DFT results

Within PBE+D3(BJ), CGeO2Si (No. 20) is found to have a shear modulus (Hill average) of 56.31 GPa, a Young's modulus (Hill average) of 132.7 GPa, a highest zone-centre vibration of the computed cell of 896.5 cm⁻¹, an energy of mixing from Ge2CO2 and Si2CO2 in the I-4m2 structure of -9.991 meV/atom and a Poisson's ratio (Hill average) of 0.178.
Within PBE, a (010)-oriented M-type lutetium tantalate surface (d_slab = 16.3 Å) is found to have a surface energy of 1.30 J/m2.